Computed values

Crystal	Space group	Case	Functional	Remark	Result
amorphous Ga12As10Ge6Se72	-	-	DFT-r2SCAN	-	static k value 11.131
WO3	P-421m, tetragonal	oxygen interstitial	r²SCAN with HSE06 band edges	The perfect crystal gains by a distortion that a defect or a carrier set off in another calculation, so it is probably unstable at 0 K, and these numbers are for the undistorted form	number of singly occupied orbitals in the +2 charge state 2; number of singly occupied orbitals in the +1 charge state 1; number of singly occupied orbitals in the 0 charge state 0.00; number of singly occupied orbitals in the -2 charge state 0.00
MgY3	P4/mmm, tetragonal	-	DFT-r2SCAN	-	EFG Vzz (Mg) 0.21 ×10²¹ V/m²; (Vxx − Vyy)/Vzz at the Mg site 0.89; magnitude of the Mg quadrupole coupling constant 1.03 MHz; maximum magnesium nuclear quadrupole resonance (NQR) frequency 0.277 MHz
MnCo2	C2/m	-	r²SCAN + spin-orbit coupling	-	MAE/V 0.17 MJ/m³; E_MAE 0.012 meV per magnetic atom; magnetic anisotropy field HK 0.18 T; magnetic hardness parameter √(K/(μ₀M_s²)) 0.20; theoretical (BH)_max 310 kJ/m³
Cs8Ag2HgO	P-1	-	DFT-r2SCAN	-	EFG Vzz (O) -0.92 ×10²¹ V/m²; (Vxx − Vyy)/Vzz at the O site 0.69; magnitude of the O quadrupole coupling constant 0.567 MHz; maximum oxygen nuclear quadrupole resonance (NQR) frequency 0.158 MHz
RuFeLaGe2	I-4m2, tetragonal	-	r²SCAN + spin-orbit coupling	-	MAE/V 0.18 MJ/m³; E_MAE 0.10 meV per magnetic atom
SnAuGd	P63mc, hexagonal	Au-197 Mossbauer data	DFT-r2SCAN	-	Mössbauer quadrupole splitting of gold 0.47 mm/s; EFG Vzz (Au) 4.43 ×10²¹ V/m²; (Vxx − Vyy)/Vzz at the Au site 0.00
SnAu2Ca2	C2/c, monoclinic	-	DFT-r2SCAN	-	magnitude of the Au quadrupole coupling constant 507 MHz; maximum gold nuclear quadrupole resonance (NQR) frequency 256 MHz
CuPt2Ir	R-3m, rhombohedral	-	DFT-r2SCAN	-	EFG Vzz (Ir) 4.99 ×10²¹ V/m²; (Vxx − Vyy)/Vzz at the Ir site 0.00; magnitude of the Ir quadrupole coupling constant 98.4 MHz; maximum iridium nuclear quadrupole resonance (NQR) frequency 49.2 MHz; EFG Vzz (Pt) -3.28 ×10²¹ V/m²; (Vxx − Vyy)/Vzz at the Pt site 0.00
Bi2P4O13	C2/c, monoclinic	nitrogen substitutional on oxygen, 4e position (0, 0.27, 0.25), grown under conditions most conducive to this defect	r²SCAN with HSE06 band edges	-	defect formation energy with EF halfway between the VBM and CBM 1.33 eV
HfBaN2	P4/nmm, tetragonal	niobium substitutional on hafnium, growth conditions giving the lowest defect formation energy	r²SCAN with HSE06 band edges	further charges may be stable	defect formation energy with EF halfway between the VBM and CBM -0.51 eV
MoS2Cl3	P21/c, monoclinic	-	r²SCAN+U+rVV10	-	EFG Vzz (Mo) -7.18 ×10²¹ V/m²; (Vxx − Vyy)/Vzz at the Mo site 0.65; magnitude of the Mo quadrupole coupling constant 3.82 MHz; maximum molybdenum nuclear quadrupole resonance (NQR) frequency 1.07 MHz
PtMn2Ta	P4/mmm, tetragonal	-	DFT-r2SCAN	-	(Vxx − Vyy)/Vzz at the Mn site 0.09
TaYb3O6	C2/m, monoclinic	-	DFT-r2SCAN	-	average Bader volume per Yb atom 14.1 Å^3; average Bader volume per Ta atom 9.0 Å^3; average Bader volume per O atom 13.6 Å^3
GaInS3	Cmc21, orthorhombic	gallium vacancy defect	r²SCAN+rVV10 with HSE06 band edges	further charges may be stable	charge-state transition level (−2/−3) referenced to the VBM 1.88 eV; charge-state transition level (−2/−3) under the CBM 0.89 eV
Cd2HgO3	Imm2, orthorhombic	hole transport	HSE06 + spin-orbit coupling	-	300 K Seebeck coefficient when doped to 1e+18 carriers per cubic centimeter 582 uV/K; 300 K Seebeck coefficient when doped to 1e+19 carriers per cubic centimeter 410 uV/K; 300 K Seebeck coefficient when doped to 1e+20 carriers per cubic centimeter 237 uV/K; 300 K Seebeck coefficient when doped to 1e+21 carriers per cubic centimeter 102 uV/K
Au10Pt2La	Fmmm, orthorhombic	-	DFT-r2SCAN	-	EFG Vzz (Pt) -18.0 ×10²¹ V/m²; (Vxx − Vyy)/Vzz at the Pt site 0.74
quartz-type GeO2	-	oxygen divacancy	DFT-HSE06	v_O–v_O(+2) may not be converged	charge-state transition level (+2/0) referenced to the VBM 2.75 eV; charge-state transition level (+2/0) under the CBM 2.80 eV
Ti7LiCs3O16	P1, triclinic	aluminum substitutional on titanium, at (0.2, 0.1, 0.62) on Wyckoff site 1a, growth optimized to form this defect	r²SCAN with HSE06 band edges	-	defect formation energy with EF halfway between the VBM and CBM 0.61 eV
Mg2Au2Zn	Immm	-	DFT-r2SCAN	-	magnitude of the Au quadrupole coupling constant 313 MHz; maximum gold nuclear quadrupole resonance (NQR) frequency 171 MHz
Al5IrRhLa	Imm2, orthorhombic	Ir-193 Mossbauer data	DFT-r2SCAN	-	Mössbauer quadrupole splitting of iridium 0.27 mm/s; EFG Vzz (Ir) 1.74 ×10²¹ V/m²; (Vxx − Vyy)/Vzz at the Ir site 0.31
Ga2AuPd	C2/m, monoclinic	-	DFT-r2SCAN	-	EFG Vzz (Au) -31.9 ×10²¹ V/m²; (Vxx − Vyy)/Vzz at the Au site 0.72
V5Mn	Cmmm	-	r²SCAN + spin-orbit coupling	-	MAE/V 0.011 MJ/m³; E_MAE 0.0014 meV per magnetic atom
CaGe2	P-3m1, trigonal	hole transport	r²SCAN + spin-orbit coupling	The undoped crystal's own electrons and holes change the coefficient by 10 μV/K or more up to 10²⁰ per cm³ at 300 K, up to 10²⁰ at 600 K and up to 10²⁰ at 900 K, and the second set's often at heavier doping and lower temperature too. Those values, of which some even have their sign reversed, hang on the overlap, and on giving electrons and holes the same relaxation time. r2SCAN can close a real gap. HSE06 gives these bands no gap	peak relaxation-time-normalized power factor at 600 K 2.4 ×10¹⁰ W/(m K² s); peak relaxation-time-normalized power factor at 900 K 4.8 ×10¹⁰ W/(m K² s)